DFT results

Crystal  Space group  Case  Method  Remark  Result
Al3GaAs2Sb2  #6  -  PBE+D3  -  hole mass (harmonic mean over directions) 0.140 m_e; shear modulus (Hill average) 34.99 GPa; Young's modulus (Hill average) 87.50 GPa; Poisson's ratio (Hill average) 0.250; Vickers hardness (empirical estimate) 5.283 GPa; longitudinal speed of sound in a polycrystal 4.958 km/s
In2AlScO6  #8  -  PBEsol  -  hole mass (harmonic mean over directions) 3.280 m_e
InB2Al3P6  #8  -  PBEsol  -  hole mass (harmonic mean over directions) 0.380 m_e; shear modulus (Hill average) 54.50 GPa; Young's modulus (Hill average) 137.5 GPa; highest zone-centre vibration of the computed cell 695.8 cm⁻¹
Pb8Se3STe4  #166  -  r²SCAN+rVV10  -  hole mass (harmonic mean over directions) 0.109 m_e
beta-PbO  Pbcm  -  revPBE+D3(BJ)  -  hole mass (harmonic mean over directions) 1.861 m_e
Nb4CaSrLi4O14  #38  -  PBEsol  doubtful  hole mass (harmonic mean over directions) 4.180 m_e
GaIn5Se5S  #8  nanosheet, 1 layer thick  PBE+D3(BJ)  -  hole mass (harmonic mean over directions) 3.334 m_e
NaLiTa2O6  R3  -  optB88-vdW  -  hole mass (harmonic mean over directions) 2.518 m_e
MoWTe4  #8  -  r²SCAN+rVV10  -  hole mass (harmonic mean over directions) 1.359 m_e
HfSn2S6  C2/m  -  PBE+D3(BJ)  -  hole mass (harmonic mean over directions) 0.517 m_e
Al3Pb2SrGe3H3  #146  -  r2SCAN  -  hole mass (harmonic mean over directions) 0.772 m_e; highest zone-centre vibration of the computed cell 1417 cm⁻¹
SnGeBi4Te8  C2/m  -  rev-vdW-DF2  -  hole mass (harmonic mean over directions) 0.084 m_e